Computed values

When a freestanding Hf0.5Zr0.5O2 membrane with (201) faces and 8 cation layers, derived from the antipolar orthorhombic Pbca polymorph (Miller indices referred to a 10.0 × 5.2 × 5.1 Å cell, alternating Hf and Zr planes, 3 H2O adsorbed per 75 Å² cell on each surface) is calculated with r2SCAN+rVV10 (remark: not checked against measurements; sensitive to the arrangement of H), the mean cation Bader charge in cation layer 1 (counted from the face with the higher vacuum level) is 2.64 e, the mean cation Bader charge in cation layer 2 (counted from the face with the higher vacuum level) is 2.67 e, the mean cation Bader charge in cation layer 3 (counted from the face with the higher vacuum level) is 2.67 e, the mean cation Bader charge in cation layer 4 (counted from the face with the higher vacuum level) is 2.67 e, the mean cation Bader charge in cation layer 5 (counted from the face with the higher vacuum level) is 2.67 e and the mean cation Bader charge in cation layer 6 (counted from the face with the higher vacuum level) is 2.67 e.